First-principles data

SevenNet-l3i5 (machine-learned potential) run on CsZn2I5 (C2) finished: atomic volume = 46.5 Å^3/atom